Ge4 Ir3 La2 Rh1 (space group P-4m2, no. 115), neutral Ge vacancy (site 1 of 3), 30-atom cell, chemical potentials of the pure elements | SevenNet-l3i5 (machine-learned potential) | formation energy: 1.67 eV
Al10 Cu2 Pt3 (space group I4/mmm, no. 139), neutral Al vacancy (next to 6 Al, 2 Cu and 2 Pt), 30-atom cell, chemical potentials of the pure elements | r2SCAN+SOC (remark: doubtful: it includes the strain energy of another functional's geometry) | formation energy: 2.46 eV
Nb1 Rh2 Zn1 (space group I4/mmm, no. 139), neutral antisite Rh on the Nb sublattice, 32-atom cell, chemical potentials of the pure elements | HSE06 (remark: doubtful: it includes the strain energy of another functional's geometry) | formation energy: 1.62 eV
Ta3NbO10 (space group P1), neutral Ta vacancy (site 1 of 3), 28-atom cell, from the pure elements | optB86b-vdW (remark: doubtful: it includes the strain energy of another functional's geometry) | formation energy: 13.75 eV
Al1 Mo1 N2 Ta2 (space group P4/nmm, no. 129), neutral Ta vacancy (site 2 of 2), 48-atom cell, chemical potentials of the pure elements | r2SCAN (remark: doubtful) | formation energy: -0.18 eV
C8 Ta7 V1 (space group P-1, no. 2), neutral C vacancy (site 1 of 4), 32-atom cell, chemical potentials of the pure elements | r2SCAN | formation energy: 0.76 eV
Si13 Sn1 (space group I-4m2, no. 119), neutral H interstitial, 28-atom simulation cell, Sn-rich chemical potentials | HSE06 (remark: doubtful: it includes the strain energy of another functional's geometry) | formation energy: 1.62 eV
Ge1 Pt4 Si3 Ti4 (space group I-42m, no. 121), neutral Cu interstitial, 24-atom cell, chemical potentials of the pure elements | r2SCAN | formation energy: 1.64 eV
Bi3 Sb1 Sc2 Te9 (space group P1, no. 1), neutral Bi vacancy (site 3 of 3), 30-atom cell, chemical potentials of the pure elements | LDA (remark: doubtful: it includes the strain energy of another functional's geometry) | formation energy: 2.61 eV
Ag1 S1 Sr1 Te2 Y1 (space group Cmcm, no. 63), neutral Y vacancy, 36-atom cell, chemical potentials of the pure elements | PBEsol (remark: doubtful: the cell, or its vacuum, may be too small for this result) | formation energy: 5.82 eV
As4 In5 Sb1 (space group Cm, no. 8), neutral As vacancy (site 1 of 2), 30-atom cell, chemical potentials of the pure elements | PBEsol | formation energy: 2.33 eV
Si4 Ti1 V1 (space group C2/m, no. 12), neutral Si vacancy (next to 4 Si, 1 Ti and 3 V), 36-atom cell, chemical potentials of the pure elements | mBEEF (remark: doubtful: it includes the strain energy of another functional's geometry) | formation energy: 0.19 eV